| Compound | Space group | System | Method | Result |
|---|---|---|---|---|
| ordered Cu₂Sb₀.₂₅As₀.₇₅ | Amm2, no. 38 | +1% (010) biaxial strain, out-of-plane dimension fixed | DFT (r2SCAN) | density of states within about 0.4 eV of the Fermi level 0.310 states/eV per atom; energy relative to the unstrained cell 2.109 meV/atom; mean in-plane stress, positive in tension 2.526 GPa |
| TiCrN₂ (titanium chromium nitride) | P3m1, no. 156 | - | DFT (PBEsol) | density of states within about 0.4 eV of the Fermi level 0.528 states/eV per atom; spin polarisation near the Fermi level 21.49 %; largest spin moment on one atom 2.208 μB; energy relative to the P-3m1 order -15.96 meV/atom |